reactant complex of the gas-phase reaction HfCp2Cl2 + cyclo[OSiH2OSiH2OSiH2] → Hf(OSiH2OSiH2OSiH2(cyclo[CHCHCHCHCH]))CpCl2, singlet; second reactant: a molecular model of a siloxane ring of three Si; surface modeled: silica by ωB97X-D3(BJ) => r_Hf–C (bond cleaved in the reaction) 2.49 Å, Mayer bond order of the reaction's scissile Hf–C bond 1.85, r_Si–O (bond cleaved in the reaction) 1.64 Å, Mayer bond order of the reaction's scissile Si–O bond 1.13, Hf–O separation for the bond created by the reaction 4.83 Å, MBO(Hf–O) for the bond formed during the reaction 0.00
transition state of the gas-phase reaction Hf(CH3)2Cp2 + SiH3OSiOSiH3 → Hf(Si(CH3)(OSiH3)2)(CH3)Cp2, singlet path; second reactant: a molecular model of a twofold Si, which is a silylene; surface modeled: silica by ωB97X-D3(BJ) => breaking Hf–C bond length 2.28 Å, Mayer bond order for the Hf-C bond being cleaved 0.97, forming Hf–Si bond length 3.56 Å, Mayer bond index for the forming Hf-Si bond 0.22, forming Si–C bond length 2.88 Å, Mayer bond index for the forming Si-C bond 0.13
gas-phase reaction Hf(CH3O)(MeCp)2(CH3) + Si(O)(OSiH3)2 → Hf(OSi(OSiH3)2(cyclo[C(CH3)CHCHCHCH]))(CH3O)(MeCp)(CH3), second reactant: a molecular model of a silanone, which is an Si=O; surface modeled: silica by ωB97X-D3(BJ) => reacting Hf-C bond length in reactant 1 2.50 Å, BO_Mayer(Hf–C) of the reacting bond in reactant 1 1.63, Hirshfeld partial charge on the Hf atom of the first reactant 0.56 e
gas-phase reaction HfCp2Cl2 + cyclo[CH2SiH2CH2SiH2] → Hf(CH2SiH2CH2SiH2(cyclo[CHCHCHCHCH]))CpCl2, second reactant: a molecular model of a carbosilane ring of two Si; surface modeled: a low-k organosilicate by ωB97X-D3(BJ) => Hf···C separation in the product after cleavage of this bond 5.19 Å, MBO(Hf···C) for the cleaved bond in the product 0.00, length of the newly formed Hf–C bond in the product 2.20 Å, Mayer bond order of the product's new hafnium–carbon bond 0.99, length of the newly formed Si–C bond in the product 1.91 Å, Mayer bond order of the product's new silicon–carbon bond 0.92